pseudomorphic Ni on bare cubic TaN(100), 1 monolayer by r²SCAN+rVV10 (remark: depends on the slab's thickness, as the crystal is unstable; includes a change of the substrate itself; a soft, vacancy-free slab, unlike the real crystal) → magnitude of the Hirshfeld spin moment per top-layer atom 0.65 μ_B, d-band center (εd) of the topmost layer relative to EF -1.75 eV